{"formula": "Ag2F5", "sg": "C2/m", "xc": "r²SCAN", "D_calc [g/cm3]": 4.55, "decomposition energy ΔEd (compound minus competing phases) [meV per atom]": -5}